At the DD-PBE0 on HSE06 geometries level, Sc on Si's site next to interstitial C in 4H-SiC (P63mc) (4H polytype, charge -2, spin 1/2, on the quasi-cubic site of Si, about Cs symmetry, nucleus: Sc with 5 C at 2.09 to 2.17 Å, part of the defect, 2.09 Å from the atom with the most spin) (remark: transition-metal guests' couplings missed their lab check) shows an isotropic component of the ⁴⁵Sc hyperfine interaction of -14.7 MHz and an anisotropic hyperfine constant b of ⁴⁵Sc (A∥ = a + 2b) of 19.6 MHz. According to HSE, Au on Si's site with added H near the interface of SiO2 on Si(001) (3.6 Å into the Si from interface 1) (remark: one site in one model; not checked against measurements) has a binding energy Eb with respect to a free H atom (EF at the Si CBM, Eb > 0 if bound) of 2.12 eV. At the PBEsol ΔSCF on r²SCAN+rVV10 geometries level, a surface O atom (bonded to 3 La; 1.0 Å below the adsorbate-free surface's top heavy atom) beside the adsorbed product of the step O-H* + ZnEt2 → O-ZnEt* + C2H6 on hydroxylated hexagonal La2O3(0001), with 10.0 OH per nm² (coverage 0.83 per nm²) (remark: its lab check passed, but had no case like this; one of several forms of this termination; the surface is metastable, as it has a lower form; the product may have lower forms; a little less sure, as it converged slowly) shows an O 1s BE (vs. E_vac of the adsorbate-free surface, one-point calibration to experiment) of 532.15 eV. At the r²SCAN level, interstitial In near the amorphous-SiO2-on-amorphous-InGaZnO4 interface (model 2) (0.6 Å into the amorphous SiO2 from interface 1, bonded to 6 O at charge +3, bonded to 6 O at charge +1, Fermi level at the VBM of amorphous InGaZnO4, against tetragonal In) (remark: one site in one model; includes a wider rearrangement of the stack; not converged with the cell's size; not checked against measurements) shows a ΔHf (q = +3) of -4.96 eV. According to GGA-PBEsol, the band of the torsion of OH bonded to Zr (one mode per cell) at the reacting site before the step Zr-O-H* + Hf(NMe2)4 → Zr-O-Hf(NMe2)3* + HNMe2 (earlier: ZrCl4 binds at O-H and loses Cl as HCl, then H2O replaces the grafted group's Cl with OH, releasing HCl (three times)) on SiO2(101) (α-cristobalite, 4.9 single silanols/nm²) (A_cell = 1.6 nm²) (remark: such values missed their lab check in r2SCAN+rVV10; less sure, as it couples to atoms that were held) has a harmonic wavenumber of 412 cm⁻¹. According to DD-RSH-CAM, the Se_{Te} defect in CdTe has a sole stable charge state of 0.00 e. According to ωB97M-V//r²SCAN+rVV10, the reaction Hf(C2H5)2* + 2 F* → Hf vacancy + HfF2(C2H5)2(g) at a top Hf atom (originally bonded to 6 F) on glassy HfOF2 (A = 1.39 nm² per surface cell) (remark: not checked against measurements; one site of one small amorphous model) has an E_des of the etch product of 3.31 eV. At the r²SCAN+rVV10 level, the reaction HCl(g) → Cl(surface) + 1/2 H2(g) on Cl/diamond(100), coverage 7.9 Cl nm⁻², adsorbed on the clean 2×1 reconstruction with symmetric dimers (A = 1.01 nm² per surface cell) (remark: this method missed its lab check on metals; r2SCAN+rVV10's magnetism here may be an artefact) shows a ΔEr averaged over coverage from 0 to this value of -1.21 eV.